DFT results

Task: estimate the r²SCAN+rVV10//rev-vdW-DF2 result for the surface reaction cyclo[CCCH2CH2CH(O)CCH2CH](ads) → cyclo[CCCH2CH2CH(O)CCHCH](ads) + H(ads) on Ir(100) (remark: the same calculation in rev-vdW-DF2 missed its lab check).
Answer: activation energy (E_a) relative to the adsorbed reactant state 0.60 eV

Task: estimate the B3LYP-D4/C-PCM result for the third transition state in the aqueous cleavage of the Si-O bond of SiF3-OTi(OH)3 (a cluster model of a silicate of Ti) by F⁻ (3 further explicit waters, etchant at 1 mol/L, associative path; at this point: H transfer).
Answer: d(Si–O) for the bond to the leaving group 1.756 Å and magnitude of the imaginary wavenumber 685 1/cm